Task: estimate the r2SCAN result for scandium at the silicon position adjacent to the oxygen interstitial (Sc(Si)–O(i)) in 4H-SiC in P63mc, no. 186 (4H polytype, charge -1, Cs symmetry, atom: the defect's O, with 1 C, 1 Si and 1 Sc as neighbours).
Answer: single-atom (Einstein) wavenumber (stiffest axis, with all other atoms held) 1020 cm-1, single-atom (Einstein) wavenumber (middle axis, with all other atoms held) 561 cm-1 and single-atom (Einstein) wavenumber (softest axis, with all other atoms held) 226 cm-1

Task: estimate the HSE06 + one-dimensional multiphonon theory result for sulfur at the oxygen position adjacent to the hydrogen interstitial (S(O)–H(i)) in β-Ga2O3 in C2/m, no. 12 (at the O site with 3 Ga neighbors (average distance 1.91 Å), spin moment 1 μB in the +2 charge state and 0 μB in the +1 charge state) (remark: one charge is never the lowest (negative U); the pair isn't bound at some charges; from an extrapolated curve; other routes probably dominate; such values missed their lab check badly, and real capture can be far faster).
Answer: direct multiphonon capture cross-section at 300 K (electron capture at charge +2) 2.7e-24 cm², direct multiphonon capture cross-section at 450 K (electron capture at charge +2) 1.1e-22 cm², direct multiphonon capture coefficient at 300 K (electron capture at charge +2) 6.1e-17 cm³/s and activation energy of the capture cross-section near 300 K (electron capture at charge +2) 0.22 eV

Task: estimate the optB88-vdW//rev-vdW-DF2 result for SiH3Cl* → SiH3* + Cl* over Si-terminated tetragonal MoSi2(112) in the presence of 1.8 C6H6 per nm² (cell cross-section 1.65 nm^2) (remark: not checked against measurements; an adsorbed state may be short-lived).
Answer: reaction energy (each species adsorbed separately) -0.82 eV

Q: What does HSE06 give for V_O defect in the interface region of GeO2 on Ge(001) (2-coordinated site (all Ge) in amorphous GeO2, 0.4 Å away from interface 1) (remark: one site in one model; one charge is only metastable; this method missed its lab check; includes rebonding)?
A: The mass-weighted displacement ΔQ between the charge states (0/-2) is 19.9 amu^½ Å.

Q: What does LDA give for an α-In2Se3-type monolayer of AlInSSe2 (Se-Al-S-In-Se from the bottom) (the polar form is the one with its fourfold metal below, in the reversed form with its fourfold metal above, on the polar form's lattice) (remark: not checked against measurements)?
A: The energy relative to the polar form is 164.70 meV per 5-atom cell and the electrostatic potential step (vacuum above minus below) is 1.673 V.

Q: What does rev-vdW-DF2 give for an ordered monolayer of the amine C18H39N (R-NH2 → RNH2*, R = octadecyl) on bare TiO2(110) in the rutile structure (molecules packed at 5.23 per nm², 2 to a cell) (remark: this kind of calculation missed its lab check; sensitive to the slab's thickness; such changes were mostly too negative; not every molecule is bonded to the surface)?
A: The change in work function on coating (the step in the vacuum level, with no band bending) is -1.66 eV.

Task: estimate the optB88-vdW//rev-vdW-DF2 result for the Si3H8* → SiH3SiH2SiH2* + H* step on Ni-terminated δ-Ni2Si(100), indexed with b < a < c, at an Si precoverage of 13.4 nm⁻² (cell cross-section 1.05 nm^2) (remark: the same calculation in rev-vdW-DF2 missed its lab check on clean surfaces' barriers; the surface itself rearranges; it binds differently on the clean surface).
Answer: energy of the transition state less that on the clean surface, both relative to the gas 3.17 eV

Task: estimate the HSE06 on r2SCAN+rVV10 geometries result for wurtzite AlN with Ca on 8.33% of the cation sites and Ti on 8.33% of the cation sites ((0001) film at +3% biaxial strain, one quasi-random Al40Ca4Ti4N48 cell, uniform polarization reversal through the layered hexagonal structure).
Answer: computed band gap (at the transition state) 2.20 eV

Task: estimate the LC-ωPBE-D3(BJ)/SMD//B3LYP-D4 result for F⁻-assisted Si–Ge bond oxidation by H2O2 in water for the Si(OH)3-GeH3 cluster model of SiGe (microsolvated with 3 more H2O, 1 mol/L etchant, pre-formed etchant complex, alternative route, oxidation in several steps) (remark: this method missed its lab check; ωB97M-V's barriers for Ge and SiGe are far above those from measured etch rates).
Answer: Gibbs energy barrier at 25 °C (largest rise from the reactants or any minimum reached first) 89.2 kJ/mol

Q: What does r2SCAN+rVV10 give for a supported cluster of 6 niobium atoms on bare β-Si3N4(0001) (lowest-energy flat-lying configuration) (remark: the surface is metastable, as it has a lower form; the flat form isn't level)?
A: The shortest Nb-Nb distance within the cluster is 2.50 Å, the shortest distance to a surface N atom is 2.00 Å, the net Bader charge on the cluster is 4.70 e, the net Hirshfeld spin moment on the cluster is 1.7 μB and the adhesion energy against the free cluster frozen in this shape (positive if bound) is 26.42 eV.

Task: estimate the RPBE//rev-vdW-DF2 result for the reaction Ti(N(CH3)2)Cl2* → Ti(N(CH3)2)Cl* + Cl* on Si/Ti-terminated Ti5Si3(0001) (remark: the program warned about an electronic state).
Answer: activation barrier from the adsorbed reactant 0.53 eV

Task: estimate the optB88-vdW//rev-vdW-DF2 result for HCO* ⟶ CH* + O* on the Si-terminated ZrSi2(021) surface (c < a < b) (remark: not checked against measurements).
Answer: reaction energy (each species adsorbed separately) -2.03 eV

Q: What does PBEsol give for polar orthorhombic (Pca21) HfO2 with Ca on 6.25% of the cation sites and Nb on 12.5% of the cation sites (stress-free, one quasi-random Hf26Nb4Ca2O64 cell, lowest unconstrained path found for polarization reversal in 32 formula units) (remark: not checked against measurements)?
A: The switching barrier is 42.5 meV per formula unit.

Q: What does LAK on r2SCAN geometries give for an O atom (bonded to 3 In and 1 Zn; 3.61 Å from the defect) at an O vacancy (charge 0; the missing O was bonded to 3 In; nearest metals In at 1.3 Å, In at 1.7 Å, In at 3.4 Å, Zn at 3.5 Å and In at 3.5 Å) in amorphous In-Zn oxide (In:Zn = 2:1) (remark: such values missed their lab check; a learned potential made the glass; the structure isn't a minimum in HSE06; it may ionize in a larger cell; includes a lasting rearrangement of the glass)?
A: The quadrupole coupling C_Q of ¹⁷O is -2.27 MHz.

Task: estimate the r2SCAN with semicore states result for a Zn atom (bonded to 4 O at 1.94 to 2.04 Å) (the higher in coupling of 2 such) in amorphous In-Zn mixed oxide with a molar In-to-Zn ratio of 1:5 (non-defective cell, melt-quench realization 3) (remark: such values missed their lab check; a learned potential made the glass).
Answer: quadrupole coupling C_Q of ⁶⁷Zn 25.1 MHz

Task: estimate the r2SCAN result for an In atom (bonded to 6 O; 3.48 Å from the defect) at an O vacancy holding two H (charge +2; as one H on metal and a hydroxyl; the missing O was bonded to 4 In; nearest metals In at 2.1 Å, In at 2.1 Å, In at 2.4 Å, In at 2.6 Å and In at 3.5 Å) in amorphous In2O3 (remark: not checked against measurements; a learned potential made the glass; without the cell's charged background, about 0.2 eV higher per unit of positive charge; with the core hole its sign may differ).
Answer: initial-state In 1s binding-energy shift (relative to its element's mean in the defect-free film) -0.07 eV and initial-state In 1s binding-energy shift (relative to the same atom without the defect) 0.18 eV

Task: estimate the HSE06 result for polar orthorhombic (Pca21) Hf0.5Zr0.5O2 with Ga on 3.12% of the cation sites and F on 1.56% of the anion sites (stress-free, one quasi-random Zr16Hf15GaO63F cell).
Answer: mean static permittivity (at fixed strain) 22.7, static permittivity along the long axis a (at fixed strain) 19.7, static permittivity along b (at fixed strain) 24.4 and static permittivity along the polar axis c (at fixed strain) 24.1

Task: estimate the LAK on r2SCAN geometries result for an In atom (bonded to 5 O; to 6 O without the defect; 3.45 Å from the defect) at an O vacancy holding one H (charge -1; as H on metal; the missing O was bonded to 2 In and 1 Ga; nearest metals Ga at 1.8 Å, In at 2.0 Å, In at 2.4 Å, In at 3.4 Å and In at 3.5 Å) in amorphous In-Ga mixed oxide with a molar In-to-Ga ratio of 2:1 (remark: such values missed their lab check, which had only other elements; a learned potential made the glass; it may ionize in a larger cell; metals trap two of the electrons, and in HSE06 such forms are almost never as stable as charge +1; includes a lasting rearrangement of the glass).
Answer: quadrupole coupling C_Q of ¹¹⁵In -162 MHz

Task: estimate the r2SCAN+rVV10//rev-vdW-DF2 result for the reaction TiBr4* + Al* → TiBr3* + AlBr* on Al-terminated γ-TiAl(110) precovered with 17.5 Al per nm² (cell cross-section 1.37 nm^2) (remark: the same calculation in rev-vdW-DF2 missed its lab check on clean surfaces' barriers; the energy of spin polarization is rev-vdW-DF2's; the slab's lower magnetic state isn't used).
Answer: activation barrier from the separately adsorbed reactants 0.47 eV and energy of the transition state less that on the clean surface, both relative to the gas 0.84 eV

Task: estimate the collision-limit rate theory on PW6B95-D3(BJ)//ωB97X-D3(BJ) result for the gas-phase protolysis Ni(acac)2 + HN(CH3)2 → Ni(N(CH3)2)(acac) + Hacac (Hacac: acetylacetone (enol), acac: acetylacetonate) (remark: the same calculation in ωB97M-V missed its lab check on rates; no saddle was found, and the real rate may be far lower; a ground state's spin is unsure).
Answer: log10 of an upper bound on the rate constant in cm³ molecule⁻¹ s⁻¹ (100 °C, high-pressure limit) -24.0, log10 of an upper bound on the rate constant in cm³ molecule⁻¹ s⁻¹ (200 °C, high-pressure limit) -20.7, log10 of an upper bound on the rate constant in cm³ molecule⁻¹ s⁻¹ (300 °C, high-pressure limit) -18.5 and log10 of an upper bound on the rate constant in cm³ molecule⁻¹ s⁻¹ (400 °C, high-pressure limit) -17.0

Task: estimate the PBEsol on r2SCAN geometries result for vacancy-mediated yttrium diffusion in AlV2C in P63/mmc, no. 194 (substitutional on the Al site, paired with V_Al) (remark: not checked against measurements; an upper bound; activation energies built on it missed their lab check).
Answer: migration barrier (within the (001) plane) 0.60 eV and top of the highest hop in which the guest moves (above the lowest guest-vacancy pair) 0.01 eV

Q: What does PBEsol give for Sr/Ti co-substituted AlN in the layered hexagonal phase, kept flat, with cation-site fractions of 25% and 25%, respectively (no applied stress, one SQS realization with cell contents Al24Sr12Ti12N48) (remark: not checked against measurements)?
A: The lattice constant a is 3.573 Å and the lattice constant c is 4.516 Å.

Task: estimate the r2SCAN result for germanium at the yttrium position adjacent to the hydrogen interstitial (Ge(Y)–H(i)) in cubic Y2O3 (lowest-energy configuration for each charge state) (remark: not checked against measurements).
Answer: relaxation volume (charge +2, Fermi level at the valence band top) -6.8 Å³, relaxation volume (charge +2, Fermi level at the conduction band bottom) 1.9 Å³, slope of the formation energy with tensile biaxial strain in the (001) plane (charge +2, Fermi level at the valence band top, minimum over orientations) 26 meV/%, slope of the formation energy with tensile biaxial strain in the (001) plane (charge +2, Fermi level at the valence band top, maximum over orientations) 95 meV/%, slope of the formation energy with tensile strain under uniaxial stress along [110] (charge +2, Fermi level at the valence band top, minimum over orientations) -11 meV/% and slope of the formation energy with tensile strain under uniaxial stress along [110] (charge +2, Fermi level at the valence band top, maximum over orientations) 47 meV/%

Q: What does DD-RSH-CAM give for the nitrogen interstitial (N(i)) in ordered Mg0.5Zn0.5Se in P-4m2, no. 115 (ordered alloy) (remark: a lower state may be missing; this method missed its lab check)?
A: The lowest stable charge is -1 e.

Q: What does HSE06 ΔSCF on r2SCAN+rVV10 geometries give for a Si atom (in C3H9Si; bonded to 3 C, and to O of the surface) of reacted SiMe3Cl (split into C3H9Si (on O) and Cl (on Hf)) on pristine am-HfO2 surface (adsorbate coverage of 0.84 per nm²) (remark: its lab check passed, but had no case like this; one small patch, and a learned potential made the glass; other products may be lower)?
A: The core-level Si 2p3/2 binding energy (from the vacuum level of the adsorbate-free surface, calibrated to one measured line) is 106.00 eV.

Task: estimate the r2SCAN result for lanthanum at the hafnium position adjacent to lanthanum at the zirconium position (LaHf–LaZr) in ordered Hf0.5Zr0.5O2 in Pc, no. 7 (chemically ordered alloy, most stable configuration at every charge state) (remark: the pair may not be bound; not checked against measurements).
Answer: lowest principal value of the elastic dipole (positive if it expands the crystal) (charge -2, Fermi level at the valence band top) 31.3 eV, middle principal value of the elastic dipole (positive if it expands the crystal) (charge -2, Fermi level at the valence band top) 37.2 eV and highest principal value of the elastic dipole (positive if it expands the crystal) (charge -2, Fermi level at the valence band top) 51.3 eV

Task: estimate the RPBE//r2SCAN+rVV10 result for the removal of one surface atom as Al(g) on aluminum (100) surface, bare before adsorption, with 12.6 × 10¹⁴ S atoms/cm² adsorbed (1.27 nm^2 surface supercell) (remark: not checked against measurements; a rebuilt layer, which a real surface needn't reach; an upper bound).
Answer: removal energy (at the easiest site found, with any ligands taken from the surface) 3.26 eV

Q: What does r2SCAN+rVV10//rev-vdW-DF2 give for Rh(C2H4)2(acac) adsorbed on Rh(111) precovered with 7.6 CO per nm² (1.57 nm² cell, acac: acetylacetonate) (remark: the same calculation in rev-vdW-DF2 missed its lab check on clean surfaces; it may split as it lands; the slab's lower magnetic state isn't used)?
A: The change in adsorption energy from the clean surface (positive if weaker) is 0.55 eV.

Task: estimate the r2SCAN result for manganese at the gallium position adjacent to the hydrogen interstitial (Mn(Ga)–H(i)) in hexagonal GaN (lowest-energy configuration for each charge state) (remark: the pair may not be bound; not checked against measurements).
Answer: relaxation volume (charge +2, Fermi level at the valence band top) 7.7 Å³, relaxation volume (charge +2, Fermi level at the conduction band bottom) 19.2 Å³, slope of the formation energy with tensile biaxial strain in the (001) plane (charge +2, Fermi level at the valence band top) -131 meV/% and slope of the formation energy with tensile strain under uniaxial stress along [100] (charge +2, Fermi level at the valence band top) -44 meV/%

Task: estimate the HSE06 on r2SCAN geometries result for the recoil ejection of Si from the surface of Cl-terminated Si(100)-(2×1) (one Cl per dimer atom) (Si given momentum along the outward surface normal, 4 Si-Si bonds to the rest of the surface, Δz = 3.15 Å below the highest atom, 1.18 nm² cell, 0 K) (remark: the same calculation in r2SCAN missed its lab check on differences between elements' cohesive energies).
Answer: frozen-atom removal energy (to take neutral Si far away with every atom frozen) 9.05 eV

Task: estimate the r2SCAN+rVV10 result for SiMe3(NMe2) adsorbed on bare Re(0001) (coverage 0.95 per nm², intact) (remark: this method missed its lab check).
Answer: adsorption energy (negative if bound) -1.44 eV

Task: estimate the r2SCAN+rVV10//rev-vdW-DF2 result for the surface step AlH3(N(CH3)3)* → N(CH3)3* + AlH3* on F-precovered Ru(0001) (11.8 F per nm²) (cell cross-section 1.02 nm^2) (remark: the same calculation in rev-vdW-DF2 missed its lab check on clean surfaces' barriers; an adsorbed state may be short-lived; it may split as it lands; only an estimate, as no saddle converged).
Answer: activation barrier from the adsorbed reactant 2.96 eV